Calculations on TiV2Ga3 in No. 65 (+2.4% strain applied along the [010] axis) with MS-PBEl yield a volume of 14.5 Å³ per atom.

With PBEsol, we obtain for Ba2BiNbO6 in No. 148 a lowest optical phonon at the zone centre (negative if imaginary) of 15.27 cm⁻¹, a mean electronic relative permittivity of 6.057, a long-wavelength refractive index (mean over directions) of 2.461 and a birefringence (extraordinary less ordinary index) of -0.024.

Calculations on AlSb in P63/mmc (+2% biaxial strain in the (0001) plane) with r2SCAN (remark: doubtful) yield an energy relative to the unstrained cell of 3.480 meV/atom.

With HSE06+D3(BJ), we obtain for Ti2PtS4Se2 in No. 156 (remark: without LO-TO splitting) a highest zone-center phonon of 402 cm⁻¹.

Calculations on Mg6S5 in No. 12 with r2SCAN yield a mean distance from the Mg site to its 5 nearest neighbours of 2.587 Å.

Calculations on Heusler ScPd2In in No. 225 with OFR2 yield a theoretical band gap of 0.00 eV.

With PET-OMat-S+D3(BJ) (machine-learned potential), we obtain for BeMg3SeTeS2 in No. 8 (-0.8% strain applied along the [010] axis) a volume of 23.0 Å³ per atom.

Experiment gives unstrained SiO2 (coesite, C2/c) a refractive index of 1.6 (at 589 nm). Experiment gives unstrained SiO2 (α-quartz, P3121) an electronic permittivity of 2.4. With r2SCAN+D4, we obtain for coesite (silica) (+0.5% (010) biaxial strain) a mean electronic relative permittivity of 2.533 and a long-wavelength refractive index (mean over directions) of 1.591.